First-principles data

Calculations on the silicon self-interstitial adjacent to a gold substitutional (Si_{i}–Au_{Si}) in silicon-I (total magnetization (μB): 0 for q = +1, 1 for q = 0) with DD-r²SCAN (remark: it has rearranged away from the named sites; one charge is never the lowest (negative U); such values missed their lab check) yield a relaxation energy (charge +1, from the geometry of charge 0) of 0.19 eV.